When CsK2Ho(PO4)2 (space group P-3m1) is calculated with r2SCAN, the √⟨u²⟩ per Cartesian component for Cs at 298 K is 0.127 angstrom, the √⟨u²⟩ per Cartesian component for K at 298 K is 0.130 angstrom, the √⟨u²⟩ per Cartesian component for Ho at 298 K is 0.077 angstrom, the √⟨u²⟩ per Cartesian component for P at 298 K is 0.077 angstrom and the √⟨u²⟩ per Cartesian component for O at 298 K is 0.131 angstrom.